Computed values

PET-OMAD-S (machine-learned potential) gives TaMo3C2N2 (P3m1) a formation energy of -0.44 eV per atom. PET-OMAD-S (machine-learned potential) predicts that Cu2InAlS4 (I-42m) (-3% uniaxial strain along [001]) has a lowest optical phonon at the zone centre (negative if imaginary) of 68.82 cm⁻¹. r2SCAN predicts that In2SSe2 (I4_1md) has a volume of 34.0 Å³ per atom. r2SCAN predicts that NbAs2 (niobium diarsenide) (C2/m) (-1.5% biaxial strain in the (100) plane) has an energy relative to the unstrained cell of 6.971 meV/atom and a mean in-plane stress, positive in tension of -4.137 GPa.